Mg3Pt2 (C2/m, no. 12) | DFT-HSE06 | calculated band gap Eg: 0.00 eV